{"compound": "ordered KCl0.5Br0.5", "space_group": "R-3m", "system": "under biaxial strain of +2.25% in the (0001) plane, other dimensions fixed", "method": "PET-OMat-S (machine-learned potential)", "strain energy per atom [meV per atom]": 3.543, "mean in-plane stress σ_∥ (positive = tensile) [GPa]": 0.674}
{"compound": "YSc6N7", "space_group": "C2/m", "system": "(010) plane strained biaxially by -1%", "method": "MACE-MPA-0+D3(BJ) (machine-learned potential)", "strain energy per atom [meV per atom]": 3.427, "mean in-plane stress σ_∥ (positive = tensile) [GPa]": -4.795}
{"compound": "BiSb3S6", "system": "sheet, -0.8% biaxial strain in its plane", "method": "MACE-MPA-0 (machine-learned potential)", "remark": "doubtful: it relaxed to a cell whose proportions differ from the given one's by over 8%", "strain energy per atom [meV per atom]": 0.393, "mean in-plane stress (σ_xx + σ_yy)/2 (negative in compression) [N/m]": -0.268}
{"compound": "Ga4NPAs2", "space_group": "I-4", "system": "(001) plane strained biaxially by +1%", "method": "GFN1-xTB (tight binding)", "strain energy per atom [meV per atom]": 1.251, "mean in-plane stress σ_∥ (positive = tensile) [GPa]": 0.987}
{"compound": "Eu2MgO3", "space_group": "Immm", "system": "(010) plane strained biaxially by -1.6%", "method": "MACE-MPA-0 (machine-learned potential)", "strain energy per atom [meV per atom]": 5.372, "mean in-plane stress σ_∥ (positive = tensile) [GPa]": -3.958}
{"compound": "Ti4CN3", "space_group": "Cmmm", "system": "under uniaxial strain of +1.6% in the [001] direction", "method": "MACE-MPA-0 (machine-learned potential)", "strain energy per atom [meV per atom]": 3.458, "applied uniaxial stress (σ > 0 for tension) [GPa]": 7.141}
{"compound": "ordered Hf0.75Zr0.25O2", "space_group": "P-42m", "system": "(001) plane strained biaxially by +2.4%", "method": "CHGNet 0.3.0 (machine-learned potential)", "strain energy per atom [meV per atom]": 19.57, "mean in-plane stress σ_∥ (positive = tensile) [GPa]": 11.17}
{"compound": "Ga2Al2N2AsP", "space_group": "P2", "system": "under biaxial strain of +1.5% in the (001) plane, other dimensions fixed", "method": "MACE-MPA-0 (machine-learned potential)", "remark": "doubtful: it relaxed to a cell whose proportions differ from the given one's by over 8%", "strain energy per atom [meV per atom]": 4.482, "mean in-plane stress σ_∥ (positive = tensile) [GPa]": 2.947}
{"compound": "Ta2Nb3C2N3", "space_group": "Amm2", "system": "(001) plane strained biaxially by +1%", "method": "PET-MAD-S 1.6 (machine-learned potential)", "strain energy per atom [meV per atom]": 4.489, "mean in-plane stress σ_∥ (positive = tensile) [GPa]": 6.220}
{"compound": "Sb2Te3", "space_group": "R-3m", "system": "+2% biaxial strain in the (0001) plane, other dimensions held", "method": "PET-OMat-S+D3(BJ) (machine-learned potential)", "strain energy per atom [meV per atom]": 5.603, "mean in-plane stress σ_∥ (positive = tensile) [GPa]": 1.409}
{"compound": "Co6Pd", "space_group": "P-3m1", "system": "(0001) plane strained biaxially by +0.75%", "method": "PET-OMat-S (machine-learned potential)", "strain energy per atom [meV per atom]": 1.491, "mean in-plane stress σ_∥ (positive = tensile) [GPa]": 2.698}
{"compound": "Na2TaNbO6", "space_group": "R-3", "system": "-1% uniaxial strain along [0001]", "method": "DFT-PBE", "strain energy per atom [meV per atom]": 0.916, "applied uniaxial stress (σ > 0 for tension) [GPa]": -2.112}
{"compound": "Pb3HfNb2O9", "space_group": "Cmmm", "system": "(001) plane strained biaxially by +1%", "method": "PET-OMat-S (machine-learned potential)", "strain energy per atom [meV per atom]": 2.894, "mean in-plane stress σ_∥ (positive = tensile) [GPa]": 3.215}
{"compound": "InAlO3", "space_group": "R3c", "system": "(0001) plane strained biaxially by +1.5%", "method": "SevenNet-l3i5 (machine-learned potential)", "strain energy per atom [meV per atom]": 6.245, "mean in-plane stress σ_∥ (positive = tensile) [GPa]": 6.185}
{"compound": "TiCoIrAl", "space_group": "Pmmm", "system": "+2% biaxial strain in the (010) plane, other dimensions held", "method": "DFT-PBE", "remark": "doubtful", "strain energy per atom [meV per atom]": 14.24}
{"compound": "ordered Cd0.5Zn0.5O", "space_group": "P3m1", "system": "under biaxial strain of -2.25% in the (0001) plane, other dimensions fixed", "method": "PET-OMAD-S+D3(BJ) (machine-learned potential)", "strain energy per atom [meV per atom]": 10.92, "mean in-plane stress σ_∥ (positive = tensile) [GPa]": -6.011}